Computed values

| formula | space group | system | method | remark | lattice constant c [Å] | mean distance from the doped site to its 16 nearest neighbours [Å] | change in volume per atom [%] |
|---|---|---|---|---|---|---|---|
| KBi₂ | I4₁/amd | substitutional Sr on the K site (SrK), under +3.6% of biaxial strain in the (001) plane, 12.5% Sr | GGA-PBEsol | doubtful: the k-mesh, or the interpolation on it, may be too coarse | 9.005 | 3.978 | 0.038 |